First-principles data

Compound, Symmetry, System, experiment, Functional, Remark, Electron effective mass [m_e]
As2O8Sr3, #166, -, -, mBJ, -, 0.50
F2HIn, #194, -, -, mBJ, -, 0.73
Rb3SeTe3V, #160, -, -, rSCAN, -, 1.22
hafnium trisulphide (HfS3), #63, -, -, N12, -, 0.64
Nb2Ir2GaBi intermetallic, #122, on the lattice of Nb2Co2GaBi, -, HSE12s, -, 0.23
Li7NbO6 (lithium niobium oxide), #146, "+2% biaxial strain in the (11-20) plane, other dimensions held", -, DFT-LDA, doubtful, 2.54
silicon(IV) oxide (SiO2), #136, on the lattice of GeO2, "SiO2 (amorphous): electron mass = 0.5 m_e (film, tunnelling effective mass, thermally grown thin oxide, Fowler-Nordheim tunnelling)", GGA-PBEsol, -, 0.29
C6H6N2O4S, #9, at 4.5 GPa, -, GLLB-SC, doubtful, 5.21
anhydrous magnesium chloride (MgCl2), -, "2D slab, -0.5% biaxial strain in its plane", -, TASK, doubtful: the result may have an error that comes from the set-up or the analysis, 0.74
K2NaAg3C6, C2/m, -, -, r²SCAN, -, 0.49
Ca2LaBiO6 (calcium lanthanum bismuth oxide), #148, -, -, GGA-PBEsol, doubtful, 0.65
Mg2Ga2S2Se3, P-3m1, -, -, HSE06+D3(BJ), -, 0.17
hafnium germanate (HfGeO4), #14, -, -, r²SCAN, -, 0.45
2H delafossite silver aluminium oxide, -, -, -, PBEsol+D3, -, 0.50
Ga2S2Te, #109, "+1% uniaxial strain along [100], other dimensions held", -, GGA-PBEsol, doubtful, 0.38
HfTiSnS6 (hafnium titanium tin sulfide), #8, -, -, r2SCAN+D3(BJ), doubtful, 0.78
BiGaO3, P4mm, -, -, vdW-DF, -, 0.37
La2NiHfO6 (lanthanum nickel hafnium oxide), #148, -, -, r²SCAN, not the ground state; doubtful, 1.50
perchlorobenzene (C6Cl6), #14, +1% biaxial strain in the (100) plane, -, TASK, doubtful, 5.19
YCoZn4 intermetallic, #216, at 5 GPa, -, GGA-PBEsol, -, 0.84
GdAlH6 (gadolinium aluminum hydride), #166, -, -, TASK, doubtful, 0.30
C6H4F4Br2As2, #2, -, -, HSE06+D3, -, 2.67
S2Se4W3, #156, +1.5% uniaxial strain along [11-20], -, HSE06+D3, -, 0.36
4H-GeC, P63mc, -1.5% uniaxial strain along [0001], -, r²SCAN, -, 0.35